DFT results

DFT-r2SCAN predicts that SnPb2ZnSeTe3 [Pm, No. 6] has an average distance between Pb and its 2 nearest neighbours of 2.954 angstrom and an average distance between Sn and its 2 nearest neighbours of 2.909 angstrom.
DFT-r2SCAN gives Sn3Pb3C4Ge2 [Cm] an average distance between Pb and its 2 nearest neighbours of 2.348 angstrom and an average distance between Sn and its 2 nearest neighbours of 2.216 angstrom.